ZrS2, vanadium-for-zirconium substitution in a sheet, doped with 25% vanadium | r2SCAN | electron work function: 6.34 eV
Al2B3As3Sb2(010) slab (No. 44), slab thickness = 3.7 Å | HLE17 (remark: doubtful: the cells may differ in a second way, such as a distortion that only some of them made, so their differences needn't come from the stated change) | electron work function: 5.80 eV
Sc6Sb3AsSe2(010) slab (No. 12), slab thickness = 11.8 Å | HSE06 | electron work function: 3.60 eV
MoRh3Zn2 (P4/mmm), (110) surface, 4.0 Å film | HSE06 | electron work function: 4.69 eV
V2W, film, in (10-10) orientation,, approximately 11 Å thick, {211} in cubic notation, with niobium replacing the outermost vanadium | HISS+SOC | electron work function: 3.30 eV
CoNi4Cu3(11-20) slab (No. 156), slab thickness = 4.9 Å | PBEsol | electron work function: 4.58 eV
TiIrAu (C2/m), (100) surface, 13.1 Å film | r2SCAN | electron work function: 4.73 eV
HfGa2-type TiAl2(001) slab, slab thickness = 18.1 Å | PBEsol | electron work function: 4.33 eV